Calculated properties

La3Sb2Te3 in I4/mmm was studied in r²SCAN+rVV10, where its modulus of rigidity (G) equals 26 GPa and its modulus of elasticity in tension equals 67 GPa.
SnIF in P4/nmm was studied in MS2, where its ΔEf equals -1.34 eV/atom.
SmNiZn2 in Cmcm was studied in r2SCAN meta-GGA, where its bulk modulus B0 equals 89 GPa.
Ta2V3Si in P63/mmc was studied in r2SCAN meta-GGA, where its calculated band gap equals 0.00 eV.
Within phonons alone in r²SCAN, at 300 K, Sc3Se4 in C2/m (spin-orbit: if heavy) is found to have an intrinsic (phonon-limited) resistivity ρe-ph at T = 300 K (r²SCAN plus SOC correction, if any) of 37.37 micro-ohm cm and a conduction-electron mean free path at 300 K calculated with r2SCAN plus any correction for spin-orbit interaction of 7.5 nm.
Within r2SCAN meta-GGA, BeSi2O5 in Ccc2 is found to have a total magnetic moment per atom of 0.00 μB/atom.
Ca3Sc4O8 in R-3m was studied in r²SCAN, for the best-conducting or the mean polarisation, where its lowest plasmon energy (best-conducting or mean polarization) equals 2.04 eV.
Within r²SCAN+rVV10, defect chalcopyrite zinc indium selenide is found to have a bulk modulus B0 of 38 GPa.
Within r2SCAN meta-GGA, Th2SnGeTe2 in P4/nmm is found to have a ΔEf of -1.11 eV/atom.
the Pt2ZnGa2(01-11) surface in P-3m1 was studied in r2SCAN meta-GGA, where its E_vac − EF equals 4.56 eV.
AlWO4 in C2/m was studied in G0W0 from r²SCAN, where its calculated G0W0 band gap used for the scissor correction of the spectrum equals 2.71 eV and its calculated G0W0 band gap equals 2.71 eV.
Within r2SCAN meta-GGA, Li3Be3As2P in P4/nmm is found to have a ρ of 3.02 g/cm^3, an energy relative to competing phases of 4 meV/atom and a cohesive energy of the solid of 3.41 eV/atom.
Ca6As2Se3 in C2/m was studied in TASK, where its calculated band gap equals 2.06 eV.
the Hf2CN(110) surface in P4/mmm was studied in r2SCAN meta-GGA, where its E_vac − EF equals 2.81 eV.
Within PBEsol against the same mixture relaxed again, Pd8Ge in Cmmm (compare: mixture) is found to have a ΔE vs. competing-phase mixture (PBEsol) of 39 meV/atom.
the Nd2BiO2(311) surface in Cmce was studied in r²SCAN+rVV10 (remark: 4f levels left out), where its ionization potential equals 3.37 eV.
Within r2SCAN meta-GGA, Ba4RuO6 in R-3c is found to have a ρ of 6.47 g/cm^3, an energy relative to competing phases of 2 meV/atom and a cohesive energy of the solid of 5.33 eV/atom.
Pt2InTe3 in P-3m1 was studied in r²SCAN+rVV10, where its modulus of rigidity (G) equals 29 GPa and its modulus of elasticity in tension equals 74 GPa.
Experiment gives ScS (Fm-3m) a density of 3.59 g/cm³ (pycnometry). rock salt scandium monosulphide was studied in r2SCAN meta-GGA, where its ρ equals 3.61 g/cm^3, its energy relative to competing phases equals 15 meV/atom and its total density of states (TDOS) at EF equals 0.51 per eV per atom.
As measured, NaBiSe2 (NaCl type, disordered cations, Fm-3m) has a density of 6.4 g/cm³ (powder, pycnometer). Within r2SCAN meta-GGA, NaBiSe2 in R-3m is found to have a ρ of 6.01 g/cm^3, an energy relative to competing phases of -74 meV/atom and a cohesive energy of the solid of 2.96 eV/atom.
the Zr2Nb(11-20) surface in P-3m1 was studied in r2SCAN meta-GGA, where its E_vac − EF equals 4.23 eV.
Within Boltzmann equation in r²SCAN+U, with Mg's mass set to 58.7, MgNiO2 in I41/amd (temperature: 300, grain: 20, mass of: Mg, mass: 58.7) is found to have a mean phonon Γ/ω at 300 K (r2SCAN+U BTE, atomic mass of one species altered) of 1.54 %, a κC/(κP + κC) at T = 300 K (phonon BTE, r2SCAN+U, mass substitution on one element) of 1.55 %, a proportion of heat-carrying phonon scattering caused by 4-phonon interactions at 300 K (Peierls-Boltzmann equation, r2SCAN with a Hubbard U correction, one element assigned a different mass) of 7.2 % and a mean free path above which phonons carry half of the heat at 300 K (Boltzmann transport equation, r²SCAN+U, altered mass for one element) of 397.0 nm.
manganese monoxide in I-4m2 was studied in r2SCAN meta-GGA, where its total magnetic moment per atom equals 0.00 μB/atom.
FeRh3O6 in R3 (gap: G0W0, wavelength: 365, period: 100, width: 30, height: 150) was studied in r²SCAN+U with the gap of VASP's G0W0 from r²SCAN, with independent particles, where its refractive index n of the film at 365 nm equals 2.69 and its k_film(365 nm) equals 2.00.